## regular As–As bond with an extra O near the interface of As-terminated GaAs(001) capped by Al₂O₃, 1.0 Å into the GaAs from interface 1, the upper As-terminated (001) face of GaAs against Al2O3
hybrid DFT (HSE06) results
remark: one site in one model; shallow levels aren't counted; the passivant doesn't stay bonded at the defect; the defect moves or rebonds away from this site; includes a wider rearrangement of the stack
stable charge with the Fermi level at the VBM of GaAs: 0.00 e
stable charge with the Fermi level at the CBM of GaAs: -2 e